When the tetragonal P42/nmc phase of ZrO2 with La (6.25% of cation sites) and Ga (6.25% of cation sites), charge-balanced by vacancies on 3.12% of the O sublattice (zero pressure, one Zr28La2Ga2O62 SQS) is calculated with LDA (remark: the same calculation in r2SCAN+rVV10 missed its lab check; the tetragonal cell is distorted, and is tetragonal only on average), the mean static relative permittivity at constant strain is 29.8, the lowest principal static dielectric constant at constant strain is 26.1, the middle principal static relative permittivity at fixed strain is 28.4 and the highest principal static relative permittivity at constant strain is 35.0.
We ran r2SCAN on Ca-doped tetragonal (P42/nmc) Hf0.5Zr0.5O2 with Ca on 3.12% of cation sites and compensating vacancies on 1.56% of O sites (in-plane cell vectors of the polar phase's (001) plane scaled by -3% biaxial strain, own orientation of lowest energy, one special quasi-random Zr16Hf15CaO63 cell) (remark: the same calculation in r2SCAN+rVV10 missed its lab check) and found that its mean static relative permittivity at constant strain is 50.6, its total (electronic + ionic) out-of-plane dielectric constant at fixed strain, with the fourfold axis normal to the film is 18.6, its lowest principal static dielectric constant at constant strain is 18.5, its middle principal static relative permittivity at fixed strain is 52.3 and its highest principal static relative permittivity at constant strain is 81.0.
When polar o-HfO2 with 3.12% of the cations replaced by Mg and 1.56% of the O sites left vacant as compensation ((111) film, +3% epitaxial strain, one Hf31MgO63 SQS supercell) is calculated with PBEsol (remark: not checked against measurements), the mean static relative permittivity at constant strain is 27.4, the static dielectric constant normal to the film at fixed strain is 25.3, the ε_∞ (mean) is 5.04, the clamped static relative permittivity along a (long axis) is 21.6, the static dielectric tensor component ε_22 at constant strain is 30.5 and the static relative permittivity ε_r along the polar c-axis at constant strain is 30.2.
We ran PBEsol on a superlattice of alternating rutile TiO2 and ZrO2 layers in the (100) orientation (1 and 3 cation planes in turn, stress-free, space group P2, the ideal rutile cell's axes, single domain at 0 K and fixed strain) (remark: the same calculation in r2SCAN+rVV10 missed its lab check; the cell is polar, so this may be a frozen ferroelectric's response; undoped rutile TiO2 comes out much too soft) and found that its directionally averaged static relative permittivity ε_r is 37.3, its out-of-plane ε_s is 39.4, its static ε_r (E ∥ a) is 39.4, its static relative permittivity along the b axis is 40.6 and its c-axis static κ is 31.8.
When Sn-doped monoclinic ZrO2 (P21/c) with 18.8% of cation sites substituted (zero pressure, one Zr26Sn6O64 SQS) is calculated with HSE06, the mean static relative permittivity at constant strain is 19.5, the lowest principal static dielectric constant at constant strain is 15.7, the middle principal static relative permittivity at fixed strain is 19.9 and the highest principal static relative permittivity at constant strain is 22.8.
When the P21/c monoclinic phase of ZrO2 with Dy dopants at 18.8% of cation sites and charge-neutralizing O vacancies at 4.69% of sites (zero pressure, one Zr26Dy6O61 SQS) is calculated with r2SCAN, the mean static relative permittivity at constant strain is 19.3, the lowest principal static dielectric constant at constant strain is 17.0, the middle principal static relative permittivity at fixed strain is 19.9 and the highest principal static relative permittivity at constant strain is 21.0.
We ran r²SCAN+rVV10 on monoclinic (P21/c) HfO2 with Si on 3.12% of the cation sites and Ti on 3.12% of the cation sites (stress-free, one quasi-random Hf30SiTiO64 cell) and found that its mean static relative permittivity at constant strain is 17.9, its lowest principal static dielectric constant at constant strain is 14.8, its middle principal static relative permittivity at fixed strain is 18.3 and its highest principal static relative permittivity at constant strain is 20.6.
When ZrO2, tetragonal, S.G. P42/nmc (in-plane cell vectors of the polar phase's (101) plane scaled by -3% biaxial strain, own orientation of lowest energy) is calculated with r²SCAN+rVV10 (remark: this method missed its lab check), the mean static relative permittivity at constant strain is 34.3, the static ε_zz at fixed strain, z along the film normal and the fourfold axis at about 45° to z is 36.9, the lowest principal static dielectric constant at constant strain is 17.5, the middle principal static relative permittivity at fixed strain is 36.2 and the highest principal static relative permittivity at constant strain is 49.2.
We ran PBEsol on polar orthorhombic (Pca21) HfO2 with Pb on 9.38% of the cation sites and compensating vacancies on 4.69% of the O sites (stress-free, one quasi-random Hf29Pb3O61 cell) and found that its mean static relative permittivity at constant strain is 24.7, its clamped static relative permittivity along a (long axis) is 22.2, its static dielectric tensor component ε_22 at constant strain is 24.4 and its static relative permittivity ε_r along the polar c-axis at constant strain is 27.4.
When the P21/c monoclinic phase of Hf0.5Zr0.5O2 with Mg dopants at 6.25% of cation sites and charge-neutralizing O vacancies at 3.12% of sites (in-plane cell vectors of the polar phase's (001) plane scaled by 0% biaxial strain, own orientation of lowest energy, one special quasi-random Hf15Zr15Mg2O62 cell) is calculated with r2SCAN (remark: not checked against measurements), the mean static relative permittivity at constant strain is 18.0, the static relative permittivity perpendicular to the film plane, strain held fixed, long axis along the normal and twofold axis lying in the plane is 15.7, the ε_∞ (mean) is 4.57, the lowest principal static dielectric constant at constant strain is 15.5, the middle principal static relative permittivity at fixed strain is 19.1 and the highest principal static relative permittivity at constant strain is 19.4.
When polar orthorhombic ZrO2 whose cation sites are 3.12% Y and 3.12% Sc, with 1.56% of the O sites vacant to compensate (zero pressure, one Zr30YScO63 SQS) is calculated with LDA, the mean static relative permittivity at constant strain is 24.5, the clamped static relative permittivity along a (long axis) is 20.9, the static dielectric tensor component ε_22 at constant strain is 26.1 and the static relative permittivity ε_r along the polar c-axis at constant strain is 26.4.
We ran PBEsol on monoclinic (P21/c) HfO2 with Y on 9.38% of the cation sites and P on 9.38% of the cation sites (stress-free, one quasi-random Hf26Y3P3O64 cell) and found that its mean static relative permittivity at constant strain is 18.2, its lowest principal static dielectric constant at constant strain is 15.7, its middle principal static relative permittivity at fixed strain is 16.5 and its highest principal static relative permittivity at constant strain is 22.4.
When Yb-doped tetragonal (P42/nmc) ZrO2 with Yb on 12.5% of cation sites and compensating vacancies on 3.12% of O sites (zero pressure, one Zr28Yb4O62 SQS) is calculated with r2SCAN (remark: the same calculation in r2SCAN+rVV10 missed its lab check), the mean static relative permittivity at constant strain is 35.0, the lowest principal static dielectric constant at constant strain is 24.2, the middle principal static relative permittivity at fixed strain is 40.1 and the highest principal static relative permittivity at constant strain is 40.7.
When monoclinic (P21/c) ZrO2 with Sc on 6.25% of the cation sites and compensating vacancies on 1.56% of the O sites (clamped to the polar phase's (001) plane at -1% biaxial strain, in its own lowest orientation, one quasi-random Zr30Sc2O63 cell) is calculated with LDA (remark: not checked against measurements), the mean static relative permittivity at constant strain is 18.6, the static relative permittivity perpendicular to the film plane, strain held fixed, long axis along the normal and twofold axis lying in the plane is 15.8, the ε_∞ (mean) is 5.26, the lowest principal static dielectric constant at constant strain is 15.7, the middle principal static relative permittivity at fixed strain is 19.5 and the highest principal static relative permittivity at constant strain is 20.4.
When tetragonal P42/nmc HfO2 co-doped with La on 3.12% of cation sites and F on 1.56% of anion sites (zero pressure, one Hf31LaO63F SQS) is calculated with PBEsol (remark: the same calculation in r2SCAN+rVV10 missed its lab check; the tetragonal cell is distorted, and is tetragonal only on average), the mean static relative permittivity at constant strain is 49.0, the lowest principal static dielectric constant at constant strain is 19.9, the middle principal static relative permittivity at fixed strain is 51.4 and the highest principal static relative permittivity at constant strain is 75.5.
When polar orthorhombic (Pca21) Hf0.5Zr0.5O2 with Ti on 6.25% of the cation sites ((001) film at 0% biaxial strain, one quasi-random Hf15Zr15Ti2O64 cell) is calculated with r2SCAN (remark: not checked against measurements), the mean static relative permittivity at constant strain is 26.3, the static dielectric constant normal to the film at fixed strain is 28.2, the ε_∞ (mean) is 4.98, the clamped static relative permittivity along a (long axis) is 22.2, the static dielectric tensor component ε_22 at constant strain is 28.6 and the static relative permittivity ε_r along the polar c-axis at constant strain is 28.2.
We ran LDA on tetragonal P42/nmc ZrO2 with Ge substituting 18.8% of the cations (zero pressure, one Zr26Ge6O64 SQS) (remark: the same calculation in r2SCAN+rVV10 missed its lab check) and found that its mean static relative permittivity at constant strain is 31.7, its lowest principal static dielectric constant at constant strain is 19.9, its middle principal static relative permittivity at fixed strain is 35.3 and its highest principal static relative permittivity at constant strain is 39.8.
We ran r²SCAN+rVV10 on monoclinic (P21/c) Hf0.5Zr0.5O2 with Gd on 18.8% of the cation sites and compensating vacancies on 4.69% of the O sites (stress-free, one quasi-random Hf13Zr13Gd6O61 cell) and found that its mean static relative permittivity at constant strain is 18.0, its lowest principal static dielectric constant at constant strain is 15.8, its middle principal static relative permittivity at fixed strain is 18.6 and its highest principal static relative permittivity at constant strain is 19.5.
We ran HSE06 on monoclinic P21/c ZrO2 co-doped with Al (12.5%) and Nb (12.5%) on the cation sublattice (zero pressure, one Zr24Al4Nb4O64 SQS) and found that its mean static relative permittivity at constant strain is 20.3, its lowest principal static dielectric constant at constant strain is 16.7, its middle principal static relative permittivity at fixed strain is 20.9 and its highest principal static relative permittivity at constant strain is 23.4.
We ran r2SCAN on Ga-doped tetragonal (P42/nmc) Hf0.75Zr0.25O2 with Ga on 6.25% of cation sites and compensating vacancies on 1.56% of O sites (zero pressure, one Hf23Zr7Ga2O63 SQS) (remark: the same calculation in r2SCAN+rVV10 missed its lab check; the tetragonal cell is distorted, and is tetragonal only on average; the cell is held, and may deform if free; functionals disagree widely; the atoms moved further after the cell was relaxed, which leaves some stress) and found that its mean static relative permittivity at constant strain is 29.8, its lowest principal static dielectric constant at constant strain is 19.5, its middle principal static relative permittivity at fixed strain is 30.8 and its highest principal static relative permittivity at constant strain is 39.1.
We ran PBEsol on a SrTiO3-based perovskite alloy with 4 Y on the Sr sublattice and 4 Al on the Ti sublattice per 8 formula units (single stress-free SQS, space group P1, pseudocubic axes a ≤ b ≤ c, single-domain response at 0 K and constant strain) (remark: the same calculation in r2SCAN+rVV10 missed its lab check; the cell is polar, so this may be a frozen ferroelectric's response; omits the quantum motion that keeps real SrTiO3 non-polar) and found that its directionally averaged static relative permittivity ε_r is 48.5, its static ε_r (E ∥ a) is 55.1, its static relative permittivity along the b axis is 44.9 and its c-axis static κ is 45.5.
We ran PBEsol on ZrO2 in the tetragonal P42/nmc phase with 3.12% anion-site N substitution and compensating vacancies on 1.56% of the O sites (in-plane lattice fixed to that of the (001)-oriented polar phase under 0% biaxial strain, own lowest-energy orientation, Zr32O61N2 supercell) (remark: the same calculation in r2SCAN+rVV10 missed its lab check) and found that its mean static relative permittivity at constant strain is 50.3, its static ε_zz at fixed strain, z along the film normal and the fourfold axis normal to z is 64.5, its lowest principal static dielectric constant at constant strain is 20.8, its middle principal static relative permittivity at fixed strain is 59.4 and its highest principal static relative permittivity at constant strain is 70.8.
When the P21/c monoclinic phase of HfO2 with Ca dopants at 3.12% of cation sites and charge-neutralizing O vacancies at 1.56% of sites (in-plane cell vectors of the polar phase's (001) plane scaled by -1% biaxial strain, own orientation of lowest energy, one special quasi-random Hf31CaO63 cell) is calculated with PBEsol (remark: not checked against measurements), the mean static relative permittivity at constant strain is 17.5, the static relative permittivity perpendicular to the film plane, strain held fixed, long axis along the normal and twofold axis lying in the plane is 15.0, the ε_∞ (mean) is 4.92, the lowest principal static dielectric constant at constant strain is 14.7, the middle principal static relative permittivity at fixed strain is 18.7 and the highest principal static relative permittivity at constant strain is 19.3.
When monoclinic (P21/c) ZrO2 with Sc on 9.38% of the cation sites and V on 9.38% of the cation sites (stress-free, one quasi-random Zr26Sc3V3O64 cell) is calculated with r2SCAN, the mean static relative permittivity at constant strain is 22.9, the lowest principal static dielectric constant at constant strain is 17.4, the middle principal static relative permittivity at fixed strain is 24.2 and the highest principal static relative permittivity at constant strain is 27.2.